First-principles data

We ran rev-vdW-DF2 on the dissociation of adsorbed CH3CH(CH3)OH into adsorbed CH3CH(CH3)O and H on O-precovered Mo(110) (10.7 O atoms per nm²) (1.12 nm² surface supercell) (remark: this method missed its lab check on clean surfaces' barriers; the layer has a lower arrangement that the search missed; any barrier to entering the layer is left out) and found that its transition-state energy relative to the gas-phase reactant is -0.63 eV. We ran RPBE//rev-vdW-DF2 on the dissociation of adsorbed CH3CH2I into adsorbed C2H5 and I on CH2CHCH2-precovered Ru(0001) (2.9 CH2CHCH2 per nm²) (1.02 nm² surface supercell) (remark: the program warned about an electronic state; any barrier to entering the layer is left out) and found that its transition-state energy relative to the gas-phase reactant is 0.44 eV. When the reaction Ir(MeCp)(chd)* → Ir(chd)* + (MeCp)* on Ir(100) (chd: 1,3-cyclohexadiene) is calculated with optB88-vdW//rev-vdW-DF2 (remark: the same calculation in rev-vdW-DF2 missed its lab check), the transition-state energy relative to the gas-phase reactant is -3.94 eV. When Rh(acac)3* → Rh(acac)2* + acac* on B-precovered Rh(111) (23.5 B/nm²) (1.57 nm² cell, acac: acetylacetonate) is calculated with rev-vdW-DF2 (remark: this method missed its lab check on clean surfaces' barriers; the layer has a lower arrangement that the search missed; the surface itself rearranges; the search may have missed a lower arrangement of the layer; DFT didn't follow the whole path), the transition-state energy relative to the gas-phase reactant is -0.64 eV.